| Compound | Symmetry | Method | ΔE_f [eV/atom] |
|---|---|---|---|
| InGa2AlAs4 | I-42m | TM | -0.3 |
| Mg2RuGa3 | R-3m | SevenNet-l3i5 (machine-learned potential) | -0.3 |
| Ge3Si7 | R3m | MS-B86bl | 0.0 |
| GaY2BP4 | Pm | PET-OMat-S (machine-learned potential) | -0.6 |
| ScAlIn | F-43m | SevenNet-l3i5 (machine-learned potential) | -0.2 |
| Ni2Co3 | R-3m | DFT (PBEsol) | 0.0 |
| V2Cr2Mo | Amm2 | MACE-MPA-0 (machine-learned potential) | -0.1 |
| CaZnSi3 | I4mm | PET-MAD-S 1.6 (machine-learned potential) | -0.1 |
| Ba2GaO3Br | P4/nmm | MACE-MPA-0+D3(BJ) (machine-learned potential) | -2.5 |
| La2AuNi2 | Immm | hybrid DFT (HSE06) | -0.5 |
| La2CuSi | Amm2 | SevenNet-0 (machine-learned potential) | -0.5 |
| Hf2BSe MAX phase | - | SevenNet-0 (machine-learned potential) | -1.1 |